Computed values

Q: What does HSE06-D3(BJ) on r2SCAN+rVV10 geometries give for one Xe atom on free-standing monolayer h-BN with a 16-atom hole (four rings, fused as in pyrene) whose 10 rim atoms each carry one H (the relaxed defect's two sides differ, and one is called the upper, in its physisorption well on the upper side)?
A: The computed E_gap(Γ) for a sheet supercell of 122 atoms is 5.78 eV.

Task: estimate the r2SCAN with HSE06 band edges result for interstitial Fe in 4H-SiC in P63mc (in the growth that favours it most, with chemical potentials relative to the elements of -0.1 eV for Fe) (remark: a lower state may be missing; an unsure finite-size correction; not checked against measurements).
Answer: defect formation energy of the +3 charge state for EF at the valence band edge 2.77 eV

Task: estimate the DFT (PBEsol) result for the band of the bend of OH bonded to two Al (the 3rd highest in wavenumber of 4 such; one mode per cell) at the reacting site after the step O-H* + MoF6 → O-MoF5* + HF on hydroxylated α-Al2O3(0001), with 15.3 bridging OH per nm² (1.4 nm² cell) (remark: not checked against measurements; the product may have lower forms; rough, from few k-points).
Answer: sum of the two in-plane components of the infrared intensity per cell 43 km/mol

Q: What does r2SCAN meta-GGA give for cleavage along a (111) plane doped with Ag at Cu sites in Cu in Fm-3m (Ag coverage 2.01 atoms nm⁻² or 1 per 9 primitive 1×1 cells, no net cell charge, cleavage through a 2.06 Å interlayer gap, Ag on the relaxed free surface after separation)?
A: The electron work function (of the face with Ag) is 4.82 eV.

Q: What does r2SCAN meta-GGA give for an O atom (bonded to 1 In and 2 Ga; 3.12 Å from the defect) at interstitial H (charge +1; as a hydroxyl; nearest metals Ga at 2.5 Å, In at 2.7 Å, Zn at 2.8 Å, Ga at 3.1 Å and In at 3.1 Å) in amorphous mixed oxide of indium, gallium and zinc in the atomic proportions 3:2:1 (remark: not checked against measurements; a learned potential made the glass; includes a lasting rearrangement of the glass; without the cell's charged background, about 0.2 eV higher per unit of positive charge; with the core hole its sign may differ)?
A: The initial-state O 1s core-level binding energy shift relative to the O average in the defect-free film is 0.34 eV and the defect-induced initial-state shift in the O 1s binding energy of the same atom is 0.08 eV.

Q: What does ωB97M-V//r2SCAN+rVV10 give for the etch reaction SrF2(s) + 2 HCOOH(g) → Sr(HCOO)2(g) + 2 HF(g) of SrF2 (bulk) in Fm-3m (remark: only r2SCAN+rVV10 has a lab check's verdict)?
A: The net reaction energy per atom removed is 3.76 eV.

Task: estimate the LAK with a full core hole on r2SCAN geometries result for an O atom (neighbours Zn at 1.96 Å (which has 4 O), Zn at 1.97 Å (4 O), Zn at 2.09 Å (5 O), In at 2.10 Å (5 O)) in In-Zn-O in the amorphous phase (In:Zn at. ratio 1:5) (non-defective cell, melt-quench realization 4, spectrum broadened by 1 eV, photon energies calibrated using the experimental ZnO peak) (remark: not checked against measurements; a learned potential made the glass).
Answer: O K-edge XANES peak height (absolute cross section, peak 1 of 4) 0.99 Mb, absolute height of the 2nd of 4 peaks in the oxygen K-edge absorption spectrum 0.61 Mb, O K-edge absorption cross section at the 3rd of 4 peaks 0.73 Mb and oxygen K-edge X-ray absorption cross section at peak 4 of 4 0.41 Mb

Task: estimate the HSE06 hybrid DFT result for Au at an interstitial site (Au_i) in bixbyite Sc2O3 (remark: a lower state may be missing; spin-orbit coupling matters here, and is left out; less sure for a partly filled d or f shell; the host's gap may be too narrow; this method missed its lab check).
Answer: charge-state transition level (+2/+3) referenced to the VBM 1.13 eV, charge-state transition level (+2/+3) under the CBM 4.59 eV, charge-state transition level (+1/+2) referenced to the VBM 1.53 eV, charge-state transition level (+1/+2) under the CBM 4.19 eV, charge-state transition level (−1/+1) referenced to the VBM 3.89 eV and charge-state transition level (−1/+1) under the CBM 1.83 eV

Task: estimate the TASK on r2SCAN+rVV10 geometries result for a metal–ferroelectric–metal stack (P4mm KNbO3 (001) film, TiN (001) electrodes, short-circuited) (16 cation planes thick, ending in NbO2 below and KO above, rock-salt TiN strained to fit the film, started as one domain, polarized away from the top interface) (remark: not checked against measurements; the electrode is strained by up to 6.0%; sensitive to the k-mesh; carriers spilled into the film in r2SCAN+rVV10, so barriers and fields reflect a pinned band edge, not the interface).
Answer: out-of-plane electric field in the film (negative when opposite to the polarization) 0.3 MV/cm

Q: What does DFT (PBEsol) give for Mo randomly substituted for Ti in Si2 Ti1 in Fddd (2.9 defects per 100 lattice sites, i.e. 9% of the Ti sublattice)?
A: The typical Mo–Mo nearest-neighbor distance is 4.45 Å, the typical distance d(Mo–Ti) to the closest Ti atom is 3.17 Å, the typical distance d(Mo–Si) to the closest Si atom is 2.54 Å, the typical Ti–Ti nearest-neighbor distance is 3.17 Å, the typical distance d(Ti–Si) to the closest Si atom is 2.53 Å and the typical Si–Si nearest-neighbor distance is 2.51 Å.

Task: estimate the LAK on r2SCAN geometries result for an In atom (bonded to 6 O; 3.95 Å from the defect) at an O vacancy holding one H (charge +1; as H on metal; the missing O was bonded to 3 In and 1 Zn; nearest metals In at 2.1 Å, In at 2.2 Å, Zn at 2.2 Å, In at 2.4 Å and Ga at 2.9 Å) in amorphous In-Ga-Zn oxide (In:Ga:Zn = 3:1:1) (remark: such values missed their lab check, which had only other elements; a learned potential made the glass).
Answer: ¹¹⁵In nuclear quadrupole coupling constant (C_Q) 120 MHz

Q: What does DFT (PBEsol) give for planar-constrained hexagonal h-AlN with 12.5% of the cations replaced by Mg and 4.17% by W (cell and ions relaxed to zero stress, single Al40Mg6W2N48 SQS cell) (remark: not checked against measurements)?
A: The relative energy with respect to the wurtzite phase is 100.1 meV per formula unit.

Task: estimate the r2SCAN meta-GGA result for an O atom (bonded to 1 In and 2 Ga; to 2 In and 2 Ga without the defect; 3.71 Å from the defect) at interstitial H (charge -1; as a hydroxyl; nearest metals Ga at 2.4 Å, Ga at 2.4 Å, In at 2.8 Å, Ga at 2.9 Å and Ga at 3.0 Å) in amorphous mixed oxide of indium, gallium and zinc in the atomic proportions 1:2:1 (remark: such values missed their lab check; a learned potential made the glass; it may ionize in a larger cell; metals trap two of the electrons, and in HSE06 such forms are almost never as stable as charge +1; includes a lasting rearrangement of the glass).
Answer: NQCC C_Q for ¹⁷O 4.99 MHz and EFG tensor asymmetry 0.59

Q: What does LAK on r2SCAN geometries give for an O atom (bonded to 3 Ga; 3.39 Å from the defect) at interstitial H (charge +1; as a hydroxyl; nearest metals Ga at 2.4 Å, Ga at 2.5 Å, Ga at 2.7 Å, Ga at 3.0 Å and Ga at 3.5 Å) in Ga2O3 in the amorphous phase (remark: such values missed their lab check; a learned potential made the glass; includes a lasting rearrangement of the glass)?
A: The NQCC C_Q for ¹⁷O is 5.31 MHz.

Q: What does PBEsol ΔSCF on r2SCAN+rVV10 geometries give for a surface O atom (bonded to Si, and to Si of the adsorbate; 0.7 Å above the adsorbate-free surface's top heavy atom) beside the adsorbed product of the step SiMe3(NMe2) → SiMe3* + NMe2* on bare α-quartz SiO2(0001), closed by siloxane bridges (at a coverage of 0.70/nm²) (remark: its lab check passed, but had no case like this; the product may have lower forms)?
A: The BE(O 1s) relative to E_vac of the surface prior to adsorption (single-line experimental calibration) is 537.45 eV and the O 1s chemical shift referenced to the substrate's own O 1s line is -0.83 eV.

Task: estimate the r2SCAN on HSE06 geometries result for C on B's site next to Si on B's site in h-BN in P63/mmc (at the measured lattice, charge +1, spin 1/2, about C1 symmetry, nucleus: N with 3 B at 1.45 Å, 3.0 Å from the atom with the most spin) (remark: in a test radical the isotropic part was over 25% off the all-electron value).
Answer: isotropic hyperfine parameter A_iso of ¹⁴N 18.7 MHz and ¹⁴N dipolar HFCC A_dip (A∥ = A_iso + 2A_dip) 4.48 MHz

Q: What does r2SCAN meta-GGA give for an O atom (neighbours Ga at 1.78 Å (which has 4 O), Zn at 1.88 Å (4 O), Zn at 1.97 Å (4 O)) in amorphous mixed oxide of indium, gallium and zinc in the atomic proportions 2:1:3 (pristine structure from quench run 7) (remark: not checked against measurements; a learned potential made the glass)?
A: The initial-state O 1s core-level binding energy shift relative to the O average in the defect-free film is -0.44 eV.

Q: What does r2SCAN with a full core hole give for an O atom (neighbours Ga at 1.80 Å (which has 4 O), Ga at 1.84 Å (4 O), Zn at 2.03 Å (4 O)) in low-density a-InGaZnO4 (ρ = 4.75 g/cm³) (non-defective cell, melt-quench realization 6, spectrum broadened by 1 eV, photon energies calibrated using the experimental ZnO peak) (remark: not checked against measurements; a learned potential made the glass)?
A: The O K-edge XANES peak cross-section (only peak) is 1.22 Mb.

Task: estimate the LAK on r2SCAN geometries result for an O atom (bonded to 2 Ga and 1 Zn at 1.82 to 1.91 Å) in amorphous Ga-Zn oxide (Ga:Zn = 1:2) (defect-free, quenched sample 7) (remark: such values missed their lab check; a learned potential made the glass).
Answer: NQCC C_Q for ¹⁷O 4.82 MHz

Task: estimate the r2SCAN meta-GGA result for the Sc–Sc complex (Sc_Hf–Sc_Hf) in Hf1 O2 in Pca2_1 (lowest formation energy configuration for each q) (remark: not checked against measurements).
Answer: minimum principal component of the elastic dipole tensor for q = 0 (positive = expansive) -1.8 eV, intermediate eigenvalue of the elastic dipole tensor in charge state 0 (positive for lattice expansion) 7.0 eV and largest eigenvalue of the defect force-dipole tensor at charge 0 (positive when the defect expands the lattice) 10.9 eV

Q: What does HISS give for an O vacancy complexed with NH near the o-Hf0.5Zr0.5O2(100)/a-SiO2 heterointerface (0.3 Å from interface 1, on the orthorhombic Hf0.5Zr0.5O2 side) (remark: one site in one model; the passivant doesn't stay bonded at the defect; includes a wider rearrangement of the stack; its depth differs with its charge; not checked against measurements)?
A: The binding energy (positive if bound) relative to a free NH radical (Fermi level at the VBM of orthorhombic Hf0.5Zr0.5O2) is 9.72 eV.

Task: estimate the r2SCAN meta-GGA result for N substituting for O at a mixed (a+c) threading dislocation in O1 Zn1 in P6_3mc (b = (1/3)⟨11-23⟩, u = [0001], gliding on (1-100), lowest-energy core of those found, linear defect density 1/(10.4 Å)) (remark: this method missed its lab check in Si; the core shifts or is rebuilt, so it depends on the defects' spacing; may not be converged with the cell's size).
Answer: Eb to the dislocation (Eb > 0 attractive), EF at midgap, q_core = +2, q_bulk = 0 0.05 eV, Eb to the dislocation (q = +1, Eb > 0 attractive) 0.82 eV, Eb to the dislocation (q = 0, Eb > 0 attractive) 0.60 eV and Eb to the dislocation (q = -1, Eb > 0 attractive) 0.31 eV

Task: estimate the HSE06-D3(BJ) on r2SCAN+rVV10 geometries result for a bilayer of GaSe-type GaInS2 (S-In-Ga-S from the bottom) on ZrS2 midway between AbC AbbA and AbC BccB stacking (registry given bottom first, anions in caps, strained to a shared lattice constant a) (remark: not checked against measurements; sensitive to the layer spacing, which this method didn't relax).
Answer: energy relative to AbC AbbA stacking 28.42 meV per unit cell

Task: estimate the harmonic transition-state theory on RPBE//rev-vdW-DF2 result for the reaction Rh(CH2CHCHCH2)(Cp)* + O* → Rh(Cp)* + CH2CHCHCH2O* on Rh(211) (remark: an adsorbate's ring lies on the surface, and has nearly left its metal; the path may rise further; a much lower path may exist; only an estimate, as no saddle converged).
Answer: base-10 logarithm of the per-site reverse rate constant in s⁻¹ at 300 °C and unit coverages -7.1

Q: What does r2SCAN+rVV10 give for a free-standing Hf0.5Zr0.5O2 slab (parent phase: monoclinic P21/c, orientation: (011), cation layers: 8) (Hf and Zr ordered on alternate planes, each surface having 1 × (2 N in place of 3 O) per 38 Å²) (remark: not checked against measurements)?
A: The ⟨M–O⟩ bond length of 3-coordinated O at the higher-vacuum-level termination is 2.15 Å and the avg. O Bader charge (bound to 3 cations, higher-E_vac face) is -1.35 e.

Q: What does r2SCAN with half a core hole give for an O atom (of a hydroxyl; neighbours Ga at 1.84 Å (which has 5 O), Zn at 1.93 Å (4 O); H at 0.993 Å; 0.99 Å from the defect) at interstitial H (charge +1; as a hydroxyl; nearest metals Zn at 2.5 Å, Ga at 2.5 Å, Ga at 2.6 Å, Zn at 2.6 Å and Ga at 2.7 Å) in amorphous mixed oxide of indium, gallium and zinc in the atomic proportions 1:4:1 (1 eV smearing, energy calibration from the experimental ZnO peak position) (remark: not checked against measurements; a learned potential made the glass)?
A: The O K-edge XANES peak cross-section (only peak) is 1.25 Mb.

Task: estimate the r2SCAN+rVV10 result for polar orthorhombic (Pca21) ZrO2 with Al on 6.25% of the cation sites and compensating vacancies on 1.56% of the O sites, with the dopants filling adjacent cation planes in turn, normal to the polar phase's b axis (homogeneous switching, Pca2_1 → Pbcm → Pca2_1 with O crossing the cation planes, stress-free Zr30Al2O63 cell).
Answer: volume per cation at the transition state 33.03 Å3 and computed Eg (at the transition state) 3.74 eV

Task: estimate the result of a mean-field microkinetic model on rev-vdW-DF2 (worse than guessing on published processes) for thermal ALD of W on W(110) from WBr5, then SiH4 (doses: 10 Pa for 2 s then 100 Pa for 10 s, with 5 s purges) (remark: this model missed its lab check; by-products leave only because the model's crowding weakens their binding; self-limited growth, with solid WSi2 favoured).
Answer: net growth per cycle (GPC) of W at 100 °C 3.6 atoms/nm²

Q: What does RPBE give for diffusion of Ta along the (11-22)[1-100] symmetric tilt GB in hcp Ru (remark: the same calculation in r2SCAN missed its lab check)?
A: The segregation energy referenced to the solute's lowest-energy site in bulk Ru (negative values favor segregation) is -0.32 eV.

Q: What does RPBE//rev-vdW-DF2 give for the reaction Hf(NH3)Br* → Hf(NH3)* + Br* on Hf/N-terminated HfN(100)?
A: The reaction barrier measured from the adsorbed reactant is 0.51 eV.

Task: estimate the PW6B95-D3(BJ)//ωB97X-D3(BJ) result for the post-reaction complex of the ligand exchange WOF4 + TiCl4 → WOClF3 + TiCl3F in the gas phase (singlet state) (remark: not checked against measurements).
Answer: relative enthalpy ΔH at 298 K (isolated reactants taken as zero) -40.2 kJ mol⁻¹

Task: estimate the transition-state theory on r2SCAN+rVV10 result for the reaction SiCl4 → SiCl3* + Cl* (dissociative adsorption) on bare TiN(100) facet (1.16 nm² slab cell) (remark: this method missed its lab check on barriers).
Answer: log10 k (s⁻¹) for barrier crossing from the adsorbed state, 100 °C 11.1 and log10 k (s⁻¹) for barrier crossing from the adsorbed state, 200 °C 11.8